Formula	Space group	Functional	Volume [Å³ per atom]
B20 PtAl	P213	PET-OMat-S (machine-learned potential)	14.8